Calculated properties

| crystal | symmetry | measured | method | remark | result |
|---|---|---|---|---|---|
| gahnite (zinc aluminate) | - | - | revPBE | the highest polar mode's | TO phonon at Γ 610 cm⁻¹ |
| B1 sodium fluoride | - | zone-centre TO phonon 234 cm⁻¹ | PET-MAD, harmonic, on a structure that the potential relaxed and DFT didn't | - | TO phonon at Γ 270 cm⁻¹ |
| fluorite CdF2 | Fm-3m | zone-centre TO phonon 202 cm⁻¹ (fluorite, single crystal, 295 K) | BEEF-vdW | - | TO phonon at Γ 188 cm⁻¹ |
| zinc blende cuprous chloride | No. 216 | zone-centre TO phonon 166 cm⁻¹ (zinc blende, 190 K, Raman) | r2SCAN+D3 | - | TO phonon at Γ 168 cm⁻¹ |
| ZnWO4 | P2/c | - | B3LYP | the highest polar mode's | TO phonon at Γ 863 cm⁻¹ |
| tetragonal Na3SbS4 | P-421c | - | r2SCAN+D3 | the highest polar mode's | TO phonon at Γ 396 cm⁻¹ |
| zinc(II) oxide | - | zone-centre TO phonon 413 cm⁻¹ (wurtzite, powder, 298 K, E1, Raman) | PBE0 | the highest polar mode's | TO phonon at Γ 398 cm⁻¹ |
| ilmenite-type nickel(II) titanate | - | - | HSE06+D3 | D3 may have made this false; the highest polar mode's | TO phonon at Γ 715 cm⁻¹ |
| carbon | No. 227 | zone-centre TO phonon 1332 cm⁻¹ (diamond, first-order Raman shift), zone-centre LO phonon 1332 cm⁻¹ (diamond) | PBEsol | - | TO phonon at Γ 1306 cm⁻¹; LO phonon at Γ 1306 cm⁻¹ |
| iron phosphorus trisulfide | No. 12 | - | PBE+D3 | D3 may have made this false; the highest polar mode's | TO phonon at Γ 557 cm⁻¹ |
| indium(III) phosphide | - | zone-centre TO phonon 9.21 THz (298 K, infrared reflection) | r2SCAN+rVV10 | - | TO phonon at Γ 300 cm⁻¹ |
| nickel(II) tungstate | No. 13 | - | HSE06 | the highest polar mode's | TO phonon at Γ 882 cm⁻¹ |
| beta-lead(II) fluoride | - | zone-centre TO phonon 102 cm⁻¹ (fluorite, 298 K) | vdW-DF3-opt2 | - | TO phonon at Γ 114 cm⁻¹ |
| wolframite-type magnesium tungsten oxide | No. 13 | - | BLYP | the highest polar mode's | TO phonon at Γ 818 cm⁻¹ |
| rock-salt EuS | Fm-3m | zone-centre TO phonon 186.5 cm⁻¹ (cubic, 2 K, IR measurement) | LDA | - | TO phonon at Γ 236 cm⁻¹ |
| calcite-type ferric borate | No. 167 | - | PBE | the highest polar mode's | TO phonon at Γ 1148 cm⁻¹ |